Simulation summary

Crystal  Symmetry  Theory  Remark  E_f [eV/atom]
CdSnO2  P4mm  rSCAN  doubtful: it includes the strain energy of another functional's geometry  -1.15